With DFT (PBE), we obtain for Ge2PdNiSi4 (Pm) a Ge-site bond length averaged over the 10 nearest neighbours of 2.995 Å.